Relaxed structures from a DFT study of these cases:
- a Ga vacancy with added H near the interface of SiO2 on the polar faces of GaN
- a Ga vacancy near the interface of SiO2 on the polar faces of GaN

They can include metastable forms and reference structures, such as a clean host or a free molecule. Learned potentials proposed many of the starting structures, and made any amorphous part.

A periodic cell (Ga78H7N75O73Si33, charge +4), relaxed in r2SCAN:
266
Lattice="11.4786 0 0 -0.4415 11.4701 0 0.483 -0.349 25.1699" pbc="T T T"
N 2.256 8.847 0.38
N 8.453 7.181 0.482
N 4.572 11.143 0.557
N 9.369 4.163 0.669
N 6.236 4.854 0.745
N 3.182 5.717 0.71
N 0.087 6.467 0.659
N 1.856 0.455 0.811
N 0.97 3.453 0.804
N 5.386 7.979 0.762
N 10.68 9.552 0.791
N 7.705 10.36 0.822
N 10.291 1.183 0.865
N 7.188 1.914 0.855
N 4.08 2.717 0.916
Ga 3.996 9.397 1.062
Ga 8.013 5.407 1.188
Ga 1.831 7.07 1.18
Ga 10.248 7.726 1.192
Ga 7.243 8.554 1.208
Ga 6.731 0.113 1.321
Ga 3.676 0.885 1.29
Ga 11.102 4.733 1.309
Ga 4.957 6.117 1.289
Ga 0.991 10.095 1.265
Ga 8.963 2.418 1.396
Ga 2.714 3.958 1.368
Ga 9.447 10.895 1.44
Ga 0.533 1.691 1.456
Ga 5.851 3.137 1.461
N 4.008 9.363 3.135
N 8.066 5.474 3.201
N 1.835 7.066 3.185
N 10.226 7.78 3.208
N 0.979 10.075 3.246
N 6.713 0.123 3.302
N 3.637 0.895 3.295
N 2.72 3.94 3.313
N 11.127 4.721 3.293
Ga 5.351 8.087 3.306
N 7.179 8.538 3.28
N 0.548 1.667 3.392
N 8.922 2.428 3.37
N 5.833 3.15 3.389
N 4.944 6.237 3.444
N 9.397 10.846 3.383
Ga 3.047 5.735 3.821
Ga 8.517 7.218 3.844
Ga 1.878 0.374 3.934
Ga 9.375 4.215 3.935
Ga 6.376 4.902 3.861
Ga 0.074 6.52 3.866
Ga 2.287 8.822 3.882
Ga 10.714 9.544 3.914
Ga 7.619 10.371 3.876
Ga 4.505 11.106 3.911
Ga 10.265 1.166 3.996
Ga 7.169 1.886 3.982
Ga 4.044 2.667 3.964
Ga 0.957 3.452 3.964
N 3.119 5.742 5.807
Ga 4.92 6.214 5.775
N 2.297 8.828 5.845
N 1.867 0.376 5.903
N 7.142 1.912 5.937
N 4.05 2.707 5.932
N 0.963 3.455 5.909
N 9.339 4.243 5.908
N 6.31 4.965 5.857
N 0.088 6.523 5.862
N 8.488 7.244 5.863
N 10.703 9.553 5.886
N 7.597 10.343 5.891
N 4.516 11.109 5.875
N 10.252 1.153 5.958
Ga 7.188 8.552 6.115
N 5.372 7.992 6.304
Ga 0.567 1.663 6.549
Ga 8.913 2.441 6.526
Ga 5.822 3.204 6.535
Ga 2.709 3.976 6.533
Ga 11.124 4.727 6.512
Ga 1.865 7.055 6.473
Ga 10.254 7.796 6.519
Ga 9.396 10.82 6.538
Ga 6.702 0.134 6.557
Ga 3.613 0.908 6.553
Ga 8.024 5.491 6.574
Ga 3.965 9.423 6.606
Ga 0.969 10.088 6.576
H 5.33 7.831 7.318
N 1.917 7.06 8.408
N 6.735 0.134 8.52
N 3.626 0.942 8.504
N 0.592 1.663 8.509
N 8.896 2.441 8.464
N 5.819 3.265 8.502
N 2.701 4.019 8.485
N 11.13 4.723 8.466
N 10.21 7.809 8.489
N 4.012 9.421 8.496
N 9.398 10.791 8.494
N 7.992 5.52 8.564
N 0.964 10.087 8.556
N 6.927 8.512 8.889
Ga 10.276 1.174 9.034
Ga 0.131 6.531 9.014
Ga 4.022 2.733 9.112
Ga 9.409 4.167 9.149
Ga 1.9 0.39 9.245
Ga 7.146 1.933 9.162
Ga 0.935 3.427 9.214
N 5.945 8.004 9.183
Ga 2.346 8.827 9.167
Ga 4.495 11.123 9.164
Ga 2.896 5.713 9.304
Ga 10.731 9.552 9.271
Ga 7.708 10.589 9.315
Ga 8.694 7.102 9.387
Ga 6.481 4.755 9.458
N 10.231 1.17 10.904
N 0.241 6.53 10.872
N 3.993 2.764 10.986
N 7.122 1.959 11.099
N 9.363 4.212 11.074
N 3.274 5.776 11.111
N 2.393 8.797 11.096
N 4.537 11.148 11.125
N 0.905 3.43 11.222
N 7.746 10.375 11.179
N 1.929 0.411 11.289
N 6.244 4.94 11.329
N 8.541 7.269 11.259
N 10.797 9.486 11.292
N 5.526 8.062 11.54
Ga 4.176 9.306 11.499
Ga 11.123 4.852 11.646
Ga 8.931 2.408 11.7
Ga 6.768 0.165 11.777
Ga 3.748 1.032 11.785
Ga 0.429 1.559 11.763
Ga 5.708 3.085 11.842
Ga 2.728 3.984 11.848
Ga 1.919 7.039 11.824
Ga 10.403 7.605 11.795
Ga 9.56 10.911 11.779
Ga 8.056 5.443 11.879
Ga 1.132 10.04 11.95
Ga 7.272 8.629 12.029
Ga 4.948 6.311 12.065
O 10.64 6.069 13.074
O 10.985 0.378 13.212
O 4.899 2.021 13.238
H 1.707 6.846 13.317
H 2.729 4.019 13.365
O 8.961 2.023 13.454
O 6.244 11.268 13.492
O 8.23 5.28 13.632
O 1.49 9.752 13.676
O 7.607 8.982 13.765
O 4.802 6.216 13.861
Si 9.848 0.982 14.316
Si 9.652 5.592 14.32
Si 7.142 10.37 14.492
O 3.21 8.06 14.837
O 8.537 11.181 14.805
Si 4.997 2.429 14.864
O 6.116 3.622 14.87
O 10.228 4.261 14.976
Si 2.431 9.479 14.957
O 3.591 10.627 14.953
Si 3.934 6.648 15.17
O 3.545 2.942 15.328
O 9.664 6.855 15.311
O 2.787 5.499 15.375
O 10.617 1.711 15.511
O 1.027 3.481 15.729
O 5.465 1.188 15.759
O 6.136 10.233 15.757
Si 10.942 3.227 16.002
Si 2.524 4.021 15.986
O 7.401 5.866 16.029
Si 4.759 11.069 16.004
Si 6.813 4.334 16.173
O 1.583 9.536 16.311
Si 8.542 6.968 16.473
O 4.786 6.805 16.566
O 7.947 3.325 16.714
O 8.214 8.544 16.674
O 10.535 9.873 16.849
O 5.636 4.461 17.282
O 10.377 3.387 17.517
Si 0.522 9.579 17.51
Si 9.064 9.664 17.507
O 4.225 10.807 17.498
O 2.687 4.082 17.561
O 8.157 10.99 17.692
Si 5.283 5.942 17.877
O 9.136 6.478 17.892
Si 8.839 3.22 18.079
O 0.535 8.147 18.286
O 0.933 10.773 18.544
O 6.618 6.441 18.691
O 8.592 1.831 18.841
O 4.086 5.824 18.947
Si 4.898 -0.172 19.027
Si 8.034 0.326 18.999
Si 2.771 4.871 18.953
O 9.422 9.202 19.027
O 6.442 0.273 19.132
O 8.36 4.372 19.122
Si 8.143 5.978 19.078
O 1.473 5.798 19.209
O 4.013 1.163 19.305
Si 1.002 7.297 19.582
O 2.916 3.675 20.006
O 4.06 10.04 20.003
Si 1.21 -0.134 20.061
O 2.267 8.057 20.244
O 1.638 1.414 20.262
Si 3.117 2.107 20.28
Si 9.451 10.114 20.373
O 8.167 11.087 20.351
O 8.593 6.635 20.478
O 10.723 11.096 20.524
O 11.245 7.143 20.65
Si 2.886 9.388 20.913
O 1.725 10.502 21.068
Si 9.783 7.381 21.275
O 9.474 8.958 21.502
O 3.918 2.197 21.69
O 5.356 0.033 22.261
O 3.251 8.94 22.462
Si 4.813 1.451 22.764
O 9.686 6.746 22.814
O 4.904 4.428 23.52
O 11.054 4.534 23.503
O 1.086 7.629 23.463
O 5.694 8.958 23.534
O 6.033 2.19 23.57
O 9.713 2.19 23.602
O 8.348 4.422 23.645
O 2.299 5.019 23.552
O 1.106 1.207 23.708
O 6.957 6.536 23.667
Si 2.234 8.705 23.704
Ga 5.602 10.726 23.707
O 7.792 -0.255 23.776
Ga 0.719 5.881 23.833
O 4.272 6.874 23.811
O 9.919 10.619 23.817
O 3.704 0.959 23.928
Ga 6.596 3.948 23.892
Si 8.528 7.014 23.893
O 8.283 8.602 23.852
O 1.558 10.183 23.85
Ga 10.841 0.877 24.029
Si 9.777 3.732 24.002
Si 3.751 5.349 24.053
Si 5.721 7.518 24.093
Si 2.283 0.261 24.203
Si 8.443 10.152 24.195
H 1.449 3.042 24.949
H 11.11 9.331 24.943
H 7.656 1.534 24.996
H 4.65 2.386 25.07

A periodic cell (Ga78H7N75O73Si33, charge +4), relaxed in r2SCAN:
266
Lattice="11.4786 0 0 -0.4415 11.4701 0 0.483 -0.349 25.1699" pbc="T T T"
N 2.272 8.85 0.401
N 8.442 7.193 0.494
N 4.574 11.117 0.558
N 9.369 4.171 0.686
N 6.225 4.878 0.744
N 3.194 5.735 0.701
N 0.091 6.474 0.674
N 5.39 8.005 0.673
N 1.862 0.458 0.825
N 0.982 3.464 0.821
N 10.69 9.557 0.798
N 7.709 10.354 0.838
N 10.299 1.189 0.882
N 7.184 1.927 0.866
N 4.083 2.722 0.929
Ga 4.034 9.361 1.123
Ga 8.001 5.417 1.186
Ga 1.844 7.072 1.188
Ga 10.241 7.732 1.184
Ga 7.188 8.55 1.245
Ga 6.732 0.116 1.305
Ga 3.692 0.88 1.277
Ga 11.106 4.74 1.311
Ga 4.968 6.194 1.311
Ga 1.006 10.093 1.269
Ga 8.963 2.421 1.394
Ga 2.733 3.985 1.373
Ga 9.451 10.893 1.44
Ga 0.545 1.699 1.461
Ga 5.852 3.165 1.464
N 8.053 5.481 3.224
N 1.851 7.061 3.208
N 10.239 7.783 3.211
N 4.034 9.349 3.155
N 6.718 0.136 3.302
N 3.645 0.899 3.296
N 2.732 3.958 3.332
N 11.129 4.725 3.306
N 4.945 6.25 3.332
N 7.173 8.547 3.27
N 0.989 10.076 3.256
N 0.559 1.676 3.404
N 8.928 2.431 3.38
N 5.836 3.169 3.403
N 9.411 10.852 3.39
Ga 5.35 8.102 3.726
Ga 6.316 4.953 3.84
Ga 3.115 5.754 3.823
Ga 8.513 7.244 3.811
Ga 7.625 10.373 3.849
Ga 1.89 0.376 3.926
Ga 9.37 4.223 3.91
Ga 0.089 6.525 3.857
Ga 2.308 8.827 3.88
Ga 10.725 9.545 3.907
Ga 4.509 11.101 3.901
Ga 10.275 1.171 3.988
Ga 7.166 1.898 3.97
Ga 4.05 2.67 3.957
Ga 0.971 3.463 3.959
N 3.15 5.748 5.845
N 5.364 8.086 5.798
N 1.876 0.375 5.906
N 7.147 1.926 5.94
N 4.056 2.699 5.942
N 0.975 3.457 5.918
N 9.351 4.238 5.92
N 6.282 4.988 5.875
N 0.09 6.524 5.875
N 8.488 7.265 5.859
N 2.318 8.824 5.861
N 10.719 9.551 5.891
N 7.613 10.359 5.889
N 4.523 11.104 5.881
N 10.263 1.156 5.965
Ga 4.927 6.274 5.965
Ga 7.156 8.567 6.058
Ga 6.707 0.139 6.534
Ga 3.626 0.89 6.542
Ga 0.58 1.66 6.537
Ga 8.918 2.433 6.504
Ga 5.822 3.209 6.525
Ga 2.725 3.973 6.526
Ga 11.139 4.73 6.492
Ga 8.035 5.493 6.454
Ga 1.868 7.057 6.467
Ga 10.249 7.799 6.507
Ga 9.403 10.814 6.517
Ga 4.057 9.349 6.551
Ga 0.994 10.08 6.563
H 6.87 6.408 8.157
N 1.912 7.046 8.415
N 6.736 0.152 8.511
N 3.628 0.919 8.507
N 0.597 1.651 8.514
N 8.893 2.425 8.458
N 5.818 3.25 8.511
N 2.716 4.006 8.493
N 11.148 4.718 8.464
N 7.63 5.802 8.485
N 10.192 7.796 8.495
N 4.07 9.389 8.468
N 9.403 10.771 8.489
N 0.988 10.069 8.556
N 6.838 8.633 8.791
Ga 10.292 1.121 9.027
Ga 0.124 6.539 9.022
N 5.818 8.128 8.963
Ga 4.024 2.703 9.12
Ga 4.509 11.114 9.148
Ga 1.907 0.371 9.243
Ga 7.138 1.923 9.169
Ga 0.985 3.402 9.219
Ga 9.607 3.971 9.23
Ga 2.376 8.808 9.151
Ga 2.896 5.705 9.31
Ga 10.747 9.542 9.263
Ga 7.69 10.569 9.28
Ga 8.646 7.199 9.403
Ga 6.408 4.693 9.541
N 10.219 1.17 10.9
N 0.236 6.529 10.88
N 3.994 2.75 10.998
N 7.114 1.952 11.109
N 9.349 4.216 11.067
N 3.272 5.761 11.12
N 2.396 8.79 11.082
N 4.532 11.131 11.116
N 0.896 3.421 11.229
N 7.738 10.358 11.155
N 1.923 0.402 11.29
N 8.529 7.268 11.272
N 10.795 9.48 11.289
N 6.233 4.914 11.39
Ga 4.175 9.29 11.52
N 5.504 8.041 11.559
Ga 8.91 2.385 11.719
Ga 11.14 4.86 11.668
Ga 6.763 0.141 11.762
Ga 3.744 1.012 11.788
Ga 0.421 1.542 11.771
Ga 1.923 7.04 11.821
Ga 10.398 7.606 11.802
Ga 9.545 10.897 11.771
Ga 5.701 3.058 11.893
Ga 2.73 3.973 11.86
Ga 8.039 5.456 11.894
Ga 1.133 10.028 11.944
Ga 7.236 8.629 12.03
Ga 4.929 6.313 12.107
O 10.637 6.059 13.08
O 10.975 0.369 13.206
O 4.885 1.994 13.258
H 1.712 6.841 13.315
H 2.716 4.009 13.377
O 8.98 2.042 13.472
O 6.256 11.275 13.485
O 8.251 5.227 13.63
O 1.504 9.732 13.666
O 7.62 8.993 13.755
O 4.792 6.175 13.897
Si 9.854 0.979 14.326
Si 9.659 5.572 14.335
Si 7.142 10.371 14.492
O 3.211 8.044 14.845
O 8.533 11.187 14.812
Si 4.994 2.412 14.885
O 6.122 3.597 14.876
O 10.252 4.253 14.993
Si 2.429 9.463 14.963
O 3.587 10.613 14.963
Si 3.925 6.631 15.2
O 3.547 2.94 15.336
O 9.654 6.846 15.307
O 2.769 5.491 15.405
O 10.632 1.699 15.517
O 6.131 10.222 15.75
O 5.46 1.171 15.777
O 1.037 3.46 15.763
Si 10.952 3.212 16.025
Si 2.53 4.009 16.017
O 7.4 5.851 16.019
Si 4.753 11.052 16.02
Si 6.815 4.32 16.179
O 1.566 9.518 16.304
Si 8.536 6.955 16.477
O 4.779 6.794 16.591
O 7.953 3.317 16.721
O 8.207 8.53 16.675
O 10.527 9.857 16.855
O 5.638 4.45 17.285
O 10.378 3.367 17.534
Si 0.518 9.572 17.517
Si 9.057 9.649 17.516
O 4.221 10.79 17.512
O 2.715 4.059 17.587
O 8.148 10.974 17.696
Si 5.288 5.926 17.897
O 9.138 6.456 17.887
Si 8.838 3.205 18.093
O 0.539 8.148 18.304
O 0.934 10.778 18.533
O 6.63 6.428 18.694
O 8.589 1.814 18.848
Si 4.891 -0.177 19.043
Si 8.029 0.309 19.008
Si 2.779 4.857 18.977
O 4.101 5.801 18.974
O 9.41 9.182 19.031
O 6.437 0.266 19.134
O 8.363 4.359 19.133
Si 8.155 5.967 19.089
O 1.481 5.793 19.198
O 4.011 1.163 19.313
Si 1.012 7.288 19.595
O 2.902 3.666 20.035
O 4.051 10.04 20.017
Si 1.205 -0.142 20.057
O 1.641 1.401 20.274
Si 3.118 2.097 20.304
O 2.284 8.038 20.255
Si 9.449 10.099 20.376
O 8.158 11.064 20.357
O 8.613 6.628 20.481
O 10.71 11.098 20.498
O 11.259 7.123 20.662
Si 2.881 9.379 20.928
O 1.7 10.474 21.062
Si 9.799 7.369 21.293
O 9.501 8.949 21.505
O 3.92 2.188 21.708
O 5.375 0.047 22.27
O 3.247 8.953 22.475
Si 4.828 1.457 22.787
O 9.695 6.742 22.829
O 5.736 8.941 23.39
O 4.905 4.445 23.503
O 11.065 4.533 23.524
O 1.095 7.633 23.481
O 6.034 2.213 23.592
O 9.722 2.193 23.62
O 2.304 5.022 23.551
O 6.967 6.535 23.635
O 1.115 1.207 23.721
O 8.356 4.423 23.653
Si 2.248 8.703 23.73
Ga 5.601 10.686 23.697
O 7.782 -0.256 23.811
Ga 0.73 5.883 23.846
O 4.267 6.892 23.782
O 8.3 8.61 23.845
O 9.915 10.628 23.831
O 3.716 0.952 23.945
Ga 6.593 3.982 23.909
Si 8.526 7.021 23.901
O 1.565 10.182 23.869
Ga 10.849 0.88 24.043
Si 9.78 3.737 24.015
Si 3.757 5.368 24.05
Si 5.728 7.534 24.043
Si 2.291 0.26 24.218
Si 8.441 10.152 24.215
H 7.647 1.554 25.007
H 1.465 3.055 24.965
H 11.122 9.338 24.95
H 4.66 2.403 25.082

A periodic cell (Ga78H7N75O73Si33, charge +4), relaxed in r2SCAN:
266
Lattice="11.4786 0 0 -0.4415 11.4701 0 0.483 -0.349 25.1699" pbc="T T T"
N 2.299 8.847 0.408
N 8.456 7.21 0.499
N 4.59 11.119 0.584
N 9.379 4.187 0.688
N 6.25 4.893 0.727
N 3.224 5.733 0.694
N 0.113 6.481 0.69
N 5.407 8.017 0.659
N 1.887 0.463 0.83
N 1.007 3.471 0.838
N 10.705 9.562 0.81
N 7.717 10.357 0.829
N 10.312 1.188 0.892
N 7.194 1.934 0.876
N 4.103 2.725 0.94
Ga 1.873 7.064 1.232
Ga 10.25 7.736 1.231
Ga 4.066 9.35 1.184
Ga 3.714 0.885 1.327
Ga 11.12 4.743 1.341
Ga 8.018 5.442 1.251
Ga 4.994 6.215 1.348
Ga 7.194 8.552 1.302
Ga 1.023 10.091 1.292
Ga 6.758 0.119 1.359
Ga 8.976 2.436 1.415
Ga 2.758 4 1.419
Ga 0.563 1.707 1.479
Ga 5.875 3.193 1.496
Ga 9.452 10.888 1.472
N 8.059 5.497 3.242
N 1.891 7.043 3.223
N 10.249 7.775 3.229
N 4.085 9.319 3.192
N 6.751 0.125 3.322
N 3.674 0.895 3.316
N 11.145 4.724 3.309
N 4.981 6.257 3.293
N 7.186 8.537 3.262
N 1.016 10.072 3.261
N 0.58 1.679 3.409
N 8.951 2.438 3.375
N 5.864 3.194 3.417
N 2.764 3.976 3.357
N 9.416 10.846 3.401
Ga 1.911 0.371 3.946
Ga 3.209 5.77 3.926
Ga 0.117 6.523 3.888
Ga 8.507 7.26 3.918
Ga 5.408 8.052 3.891
Ga 2.342 8.81 3.9
Ga 10.741 9.536 3.93
Ga 7.635 10.316 3.946
Ga 4.545 11.077 3.928
Ga 10.287 1.166 4.01
Ga 7.189 1.9 3.989
Ga 4.083 2.679 3.989
Ga 0.999 3.473 3.987
Ga 9.374 4.239 3.95
Ga 6.316 4.999 3.955
N 1.893 0.375 5.907
N 7.174 1.917 5.932
N 0.996 3.46 5.931
N 9.366 4.244 5.908
N 6.307 5.006 5.903
N 3.215 5.76 5.878
N 0.116 6.519 5.869
N 8.498 7.276 5.886
N 5.413 8.051 5.87
N 2.332 8.82 5.861
N 10.74 9.552 5.891
N 7.631 10.323 5.905
N 4.548 11.093 5.89
N 10.284 1.159 5.961
N 4.076 2.696 5.953
Ga 3.651 0.883 6.536
Ga 8.939 2.451 6.53
Ga 5.864 3.227 6.539
Ga 11.139 4.735 6.52
Ga 1.892 7.039 6.487
Ga 10.26 7.79 6.533
Ga 7.175 8.548 6.532
Ga 4.094 9.313 6.549
Ga 9.407 10.816 6.537
Ga 6.752 0.129 6.55
Ga 0.591 1.664 6.551
Ga 2.749 3.999 6.552
Ga 8.049 5.513 6.586
Ga 4.976 6.279 6.553
Ga 1.009 10.075 6.562
N 1.914 7.034 8.427
N 6.773 0.137 8.512
N 3.647 0.892 8.494
N 0.61 1.65 8.521
N 8.934 2.444 8.461
N 5.864 3.232 8.493
N 2.715 3.996 8.533
N 11.136 4.708 8.479
N 4.958 6.132 8.46
N 10.253 7.785 8.495
N 7.24 8.567 8.495
N 4.002 9.414 8.452
N 1 10.085 8.545
N 9.429 10.798 8.491
N 8.036 5.505 8.558
H 6.307 8.301 8.825
Ga 10.271 1.152 9.023
Ga 4.088 2.703 9.018
Ga 0.15 6.513 9.012
Ga 7.187 1.938 9.131
Ga 0.944 3.436 9.14
Ga 9.369 4.209 9.135
Ga 2.343 8.781 9.133
Ga 4.567 11.104 9.122
Ga 1.916 0.377 9.229
Ga 3.237 5.817 9.152
Ga 8.508 7.268 9.223
Ga 10.739 9.526 9.213
Ga 7.674 10.341 9.186
Ga 6.277 5.012 9.26
N 10.254 1.169 10.9
N 4.027 2.71 10.93
N 0.236 6.501 10.885
N 7.147 1.934 11.073
N 9.373 4.192 11.073
N 3.255 5.753 11.135
N 2.396 8.763 11.078
N 7.751 10.341 11.13
N 4.56 11.112 11.096
N 8.521 7.263 11.195
N 10.803 9.473 11.249
N 1.95 0.386 11.288
N 0.919 3.408 11.312
N 6.229 4.934 11.265
Ga 2.727 3.97 11.393
Ga 4.178 9.276 11.456
Ga 11.095 4.839 11.645
N 5.503 8.022 11.613
Ga 6.812 0.136 11.703
Ga 3.775 0.988 11.741
Ga 8.939 2.4 11.675
Ga 5.767 3.1 11.735
Ga 10.356 7.591 11.69
Ga 9.546 10.89 11.694
Ga 0.438 1.51 11.767
Ga 8.033 5.439 11.779
Ga 1.898 7.001 11.771
Ga 1.117 10.007 11.905
Ga 4.968 6.242 12.034
Ga 7.289 8.606 11.957
O 10.646 6.029 13.093
O 10.984 0.331 13.203
O 4.887 2.072 13.184
H 1.685 6.843 13.296
O 8.981 2.018 13.44
O 6.673 -0.09 13.457
O 8.177 5.311 13.566
O 1.451 9.69 13.646
O 7.423 8.997 13.749
O 4.721 6.136 13.873
Si 9.844 0.946 14.275
Si 9.588 5.584 14.274
Si 7.069 10.429 14.449
H 1.905 5.93 14.663
Si 4.949 2.487 14.779
O 8.51 11.155 14.776
O 6.086 3.641 14.886
O 3.239 8.108 14.86
Si 2.378 9.506 14.934
O 3.508 10.676 14.932
O 10.125 4.258 15.001
O 3.468 3.133 15.092
Si 3.997 6.738 15.158
O 2.575 5.623 15.313
O 9.612 6.84 15.287
O 10.602 1.684 15.491
O 0.94 3.525 15.74
O 6.065 10.341 15.728
O 5.259 1.271 15.771
Si 2.434 4.003 15.949
Si 10.834 3.204 15.991
O 7.36 5.842 16.042
Si 4.668 11.129 15.987
Si 6.801 4.303 16.194
O 1.532 9.498 16.288
Si 8.512 6.946 16.463
O 4.705 6.702 16.602
O 7.924 3.28 16.723
O 8.155 8.517 16.668
O 10.488 9.839 16.837
O 5.646 4.415 17.334
O 10.34 3.337 17.529
O 2.789 4.208 17.456
Si 0.477 9.564 17.497
Si 9.012 9.639 17.494
O 4.158 10.8 17.478
O 8.118 10.973 17.68
Si 5.293 5.884 17.934
O 9.124 6.454 17.876
Si 8.802 3.182 18.101
O 0.513 8.144 18.293
O 0.899 10.772 18.507
O 6.622 6.434 18.703
O 8.548 1.8 18.867
Si 2.769 4.875 18.938
Si 4.85 -0.188 19.008
Si 7.99 0.29 18.998
O 4.107 5.786 19.016
O 9.364 9.166 19.009
O 6.394 0.251 19.103
O 8.339 4.354 19.123
O 1.465 5.794 19.139
Si 8.156 5.965 19.087
O 3.969 1.153 19.263
Si 0.992 7.283 19.579
O 2.832 3.614 19.905
Si 1.157 -0.172 20.039
O 4.01 10.053 20.012
O 2.282 8.01 20.229
O 1.605 1.366 20.267
Si 3.072 2.067 20.257
O 8.103 11.031 20.343
Si 9.406 10.08 20.355
O 8.617 6.611 20.482
O 10.657 11.094 20.457
O 11.255 7.105 20.653
Si 2.849 9.359 20.917
O 1.639 10.424 21.037
Si 9.798 7.356 21.301
O 9.499 8.938 21.485
O 3.892 2.181 21.65
O 5.439 0.091 22.295
O 3.243 8.949 22.458
Si 4.793 1.487 22.76
O 9.704 6.755 22.839
O 5.708 8.956 23.378
O 5.991 2.291 23.528
O 4.936 4.465 23.47
O 11.089 4.541 23.524
O 2.328 5.011 23.544
O 1.13 7.623 23.477
O 9.744 2.203 23.633
O 8.392 4.427 23.604
O 6.982 6.538 23.638
O 1.124 1.198 23.725
O 7.781 -0.247 23.798
O 4.297 6.879 23.755
O 8.282 8.625 23.814
Si 2.273 8.698 23.752
O 9.913 10.636 23.821
Ga 5.597 10.693 23.768
O 3.716 0.958 23.909
Ga 6.64 4.079 23.939
Ga 0.758 5.878 23.882
Si 8.541 7.042 23.922
O 1.596 10.182 23.866
Si 9.802 3.751 24.028
Ga 10.857 0.881 24.063
Si 3.77 5.368 24.069
Si 5.745 7.549 24.053
Si 2.299 0.258 24.235
Si 8.441 10.159 24.223
H 7.674 1.551 25.02
H 1.498 3.071 24.982
H 11.134 9.334 24.962
H 4.665 2.403 25.095
